DFT results

V2Ti3O11 (space group C2); r2SCAN+U; formation energy -2.8 eV/atom